When a Bi–H defect pair (Bi_Si–H_i) in silicon (charge 0, C3v symmetry, local vibrational mode: the highest of 2, mainly a stretch of Si-H) is calculated with RPBE at r2SCAN's lattice, the harmonic wavenumber (64-site cell, one k-point) is 1733 cm-1.
When B on Si's site next to interstitial Na in α-quartz SiO2 (P3221) (charge +1, C1 symmetry, local vibrational mode: the 3rd highest of 4, in a phonon gap) is calculated with r2SCAN (remark: its lab check passed, but had no case like this), the harmonic wavenumber is 918 cm-1 and the harmonic wavenumber (¹⁰B in place of ¹¹B at the defect's B) is 922 cm-1.